DFT results

crystal & space group & method & maximum volumetric magnetic entropy change for a field change of 5 T [mJ/(cm³ K)] & peak specific magnetic entropy change (ΔB = 5 T) [J/(kg K)] \\
\hline
AgInCr4Se8 & F-43m & classical Monte Carlo in a field (on HSE06's couplings and r2SCAN's moments) & 17 & 3.1 \\
spinel AgInCr4S8 & - & classical Monte Carlo in a field (on HSE06's couplings and r2SCAN's moments) & 25 & 6.0 \\